Computed values

Ta(CH3O)4(OH) + H2O → Ta(CH3O)3(OH)2 + CH3OH (gas-phase protonolysis) by PW6B95-D3(BJ)//ωB97X-D3(BJ) (remark: the same calculation in ωB97M-V missed its lab check on transition metals' reaction enthalpies) → enthalpy of reaction at 298 K 12.1 kJ/mol
surface reaction Si2H6(ads) → 2 SiH3(ads) on Mo(110) with (CH3)3CN preadsorbed at a coverage of 1.7 nm⁻², surface cell area 1.75 nm² by r²SCAN+rVV10//rev-vdW-DF2 (remark: not checked against measurements; an adsorbed state may be short-lived; only a state on top of the layer, and a chemisorbed one may have been missed; it may split as it lands) → ΔE_rxn (species adsorbed separately) -4.70 eV
amorphous In-Ga-Zn oxide (In:Ga:Zn = 2:3:1), O atom (bonded to 3 In and 1 Ga; 2.67 Å from the defect) at an O vacancy holding one H (charge +1; as H on metal; the missing O was bonded to 2 In and 2 Ga; nearest metals Ga at 1.9 Å, In at 2.3 Å, Ga at 2.5 Å, In at 2.8 Å and Ga at 3.6 Å) by DFT (r2SCAN) (remark: such values missed their lab check; a learned potential made the glass) → ¹⁷O quadrupole coupling constant (C_Q) -1.67 MHz, quadrupolar asymmetry parameter ηQ 0.72
non-crystalline In-Ga oxide of metal composition In:Ga = 2:1, In atom (bonded to 5 O; to 6 O without the defect; 2.50 Å from the defect) at interstitial H (charge -1; as a hydroxyl; nearest metals In at 2.4 Å, In at 2.5 Å, In at 2.5 Å, In at 2.9 Å and Ga at 3.2 Å) by LAK on r²SCAN geometries (remark: such values missed their lab check, which had only other elements; a learned potential made the glass; it may ionize in a larger cell; metals trap two of the electrons, and in HSE06 such forms are almost never as stable as charge +1; includes a lasting rearrangement of the glass; the sign means little, as η is near 1) → QCC C_Q for In-115 225 MHz
zinc-blende indium phosphide (space group F-43m), silicon–beryllium complex (Si_In–Be_In), charge 0, Cs symmetry, local vibrational mode: the 11th highest of 12 found about its light atoms, in a phonon gap by DFT (r2SCAN) (remark: its lab check passed, but had no case like this; further local modes may be missing; the cell may be too small) → harmonic vibrational frequency shift on substituting ³⁰Si for the defect's ²⁸Si -2.0 cm^-1
rutile-type TiO2 with 1 In and 1 V substituted on the Ti sublattice per 16-formula-unit cell, energetically most favorable arrangement found, stress-free monoclinic cell (Cm), referred to ideal rutile axes with a ≤ b by DFT (LDA) (remark: not checked against measurements; undoped rutile TiO2 comes out much too soft; includes local shifts around the defects) → avg. Ti polar shift ∥ a 0.009 angstrom, avg. Ti polar shift ∥ b 0.009 angstrom, average Ti polar off-centering along c 0.047 angstrom
amorphous In-Ga oxide (In:Ga = 1:1), In atom (neighbours O at 2.04, 2.10, 2.10, 2.21, 2.30 and 2.32 Å; nearest metal Ga at 2.85 Å; 3.93 Å from the defect) at an O vacancy (charge +2; the missing O was bonded to 1 In and 2 Ga; nearest metals Ga at 1.7 Å, Ga at 1.8 Å, In at 2.1 Å, Ga at 2.9 Å and Ga at 3.2 Å) by DFT (r2SCAN) (remark: such values missed their lab check, which had only other elements; a learned potential made the glass; includes a lasting rearrangement of the glass) → QCC C_Q for In-115 240 MHz, quadrupolar asymmetry parameter ηQ 0.55
C-type yttrium oxide, substitutional tin impurity at the yttrium site, 6-fold O-coordinated Y site, mean distance 2.28 Å, total magnetic moment 1 μB for q = 0 and 0 μB for q = -1 by HISS + one-dimensional multiphonon theory with HSE06 coupling (remark: one charge is never the lowest (negative U); such values missed their lab check badly, and real capture can be far faster) → direct non-radiative multiphonon capture cross-section for electrons at room temperature, defect initially in charge state 0 9e-15 cm²
non-crystalline Ga-Zn oxide of metal composition Ga:Zn = 1:1, O atom (of a hydroxyl; neighbours Ga at 1.89 Å (which has 4 O), Ga at 2.15 Å (5 O); H at 0.999 Å; 1.0 Å from the defect) at interstitial H (charge +1; as a hydroxyl; nearest metals Ga at 2.4 Å, Zn at 2.6 Å, Zn at 2.6 Å, Ga at 2.6 Å and Zn at 2.7 Å) by DFT (r2SCAN) (remark: such values missed their lab check; a learned potential made the glass) → ¹⁷O quadrupole coupling constant (C_Q) 6.53 MHz, quadrupolar asymmetry parameter ηQ 0.24
interstitial O2 molecule in amorphous In-Ga-Zn oxide (In:Ga:Zn = 3:2:1), mean over sites beside voids by r²SCAN + transition-state theory (remark: a learned potential made the glass; not checked against measurements; it may sooner change its charge at most sites; a lower hop is often missed; one hop doesn't show how mobile it is) → log10 k for the minimum-barrier hop of O2 to a new site (k in s⁻¹), q = 0, at 100 °C -12.6, log10 k for the minimum-barrier hop of O2 to a new site (k in s⁻¹), q = 0, at 250 °C -5.5, log10 k for the minimum-barrier hop of O2 to a new site (k in s⁻¹), q = 0, at 400 °C -1.6
AlN with 8.33% of anion sites occupied by P, in the layered hexagonal form held flat, fully relaxed Al48P4N44 supercell by DFT (r2SCAN) (remark: not checked against measurements) → energy above the wurtzite phase 365.0 meV per formula unit
fluorinated anatase TiO2(101) (5.2 terminal F nm⁻², 5.2 bridging F nm⁻²), etch step *TiF + *O + HF(g) + H2O(g) → *TiF-F + *O-H + H2O(g), where F is shared with Ti (HF splitting its H-F bond over TiF and O, with H2O as the proton's relay), at a site with one Ti that starts bonded to O at 1.86, O at 1.93, O at 1.93, O at 1.96, O at 2.00 and F at 1.98 Å, 1.16 nm² cell by HSE06-D3(BJ)//r²SCAN+rVV10 → calculated energy gap Eg of the thin slab with its surface states prior to the reaction 4.07 eV, highest occupied level of the slab relative to the vacuum level before reaction -10.55 eV, slab LUMO energy vs. vacuum before the reaction step -6.48 eV, calculated gap between the highest occupied and lowest unoccupied levels of the thin slab, surface states included, after the step and loss of any gaseous product 4.09 eV, vacuum-referenced energy of the slab's highest occupied state after reaction and desorption of any volatile product -10.44 eV, slab LUMO energy vs. vacuum after reaction, with any gas-phase product removed -6.35 eV
the reaction Hf(N(CH3)2)* + H* → Hf* + HN(CH3)2* on Hf/N-terminated HfN(100) by rev-vdW-DF2 (remark: this method puts whole depositions too far uphill) → ΔE_rxn (species adsorbed separately) 1.36 eV
bilayer of WSiGeN4 (N-Si-N-W-N-Ge-N from the bottom) on MoSi2N4 in AbBcBbA AcCbCcA stacking, atomic planes listed from the bottom, A/B/C for anions, layers strained to share one in-plane unit cell by optB86b-vdW (remark: not checked against measurements) → energy relative to the AbBcBbA BaAcAaB stacking 80.44 meV per unit cell, interlayer spacing d (between the facing atomic planes) 3.463 angstrom, electrostatic potential step Δφ across the slab (vacuum above minus below) -545.2 mV
cristobalite-like germanium diselenide (space group I-42d), substitutional platinum impurity at the germanium site by r²SCAN+rVV10 (remark: the spin is unsure; a lower state may be missing) → unpaired electron number in the q = +1 state 1, m_loc(Pt), q = +1, PAW-sphere projection 0.19 μB
O vacancy near the interface of SiO2 on the polar faces of Al0.25Ga0.75N, a-SiO2/Al0.25Ga0.75N(000-1) N-face, interface 2, 5.8 Å into the a-SiO2, site bonded to 2 Si by hybrid DFT (HSE06) (remark: one site in one model; a nearby site is lower; a lower state of another sort isn't counted; not converged with the cell's size; this method missed its lab check) → spacing of the (q/q−1) and (q+1/q) charge transition levels, U_eff = ε(q/q−1) − ε(q+1/q), at q = +1 -0.18 eV